* bare WC(0001), ending in W, ordered monolayer of the amine C4H11N (R-NH2 → RNH2*, R = butyl), coverage 4.55 molecules nm⁻², 1 per surface cell: rev-vdW-DF2 (remark: this kind of calculation missed its lab check; such tilts were far too large) chain tilt with respect to the substrate normal 23 deg
* pristine Ni(111), ordered monolayer of the phosphonic acid C12H27O3P (R-PO(OH)2 → RPO3* + H2, R = dodecyl), coverage 3.21 molecules nm⁻², 1 per surface cell: rev-vdW-DF2 (remark: this kind of calculation missed its lab check; such tilts were far too large) chain tilt with respect to the substrate normal 56 deg
* clean AlN(10-10) surface, ordered monolayer of the phosphonic acid C6H6F9O3P (R-PO(OH)2 → RPO3H* + H*, R = 1H,1H,2H,2H-perfluorohexyl, H* on a surface anion), coverage 2.16 molecules nm⁻², 1 per surface cell: rev-vdW-DF2 (remark: this kind of calculation missed its lab check; such tilts were far too large; protons moved, so the layer isn't quite the equation's product) chain tilt with respect to the substrate normal 69 deg
* bare rutile TiO2(110), ordered monolayer of the amine C4H11N (R-NH2 → RNH2*, R = butyl), 2.61 molecules per nm², 1 per cell: rev-vdW-DF2 (remark: this kind of calculation missed its lab check; sensitive to the slab's thickness; such tilts were far too large) chain tilt with respect to the substrate normal 70 deg